Simulation summary

formula  symmetry  system  theory  result
C1 Hf2 N2 Zr1  P-3m1  neutral antisite C on the N sublattice (C_N), 24-atom simulation cell  r2SCAN meta-GGA  electronic density of states near the Fermi level (within about 0.4 eV) 0.248 states/eV per atom
C14 HfAl2  P63/mmc  neutral B interstitial, 36-atom cell  AM05  electronic density of states near the Fermi level (within about 0.4 eV) 0.367 states/eV per atom
MnFeP2 (manganese iron phosphide)  Pmn21  neutral antisite P on the Mn sublattice (P_Mn), 32-atom simulation cell  DFT (PBEsol)  electronic density of states near the Fermi level (within about 0.4 eV) 0.571 states/eV per atom; spin polarisation of the electronic states near the Fermi level -19.83 %; total magnetization of the cell 3.934 μB; largest local magnetic moment (spin contribution) 0.658 μB
GaAl2As3  C2/m  Pb substituting for Al, 1 in 10  DFT (PBEsol)  electronic density of states near the Fermi level (within about 0.4 eV) 0.431 states/eV per atom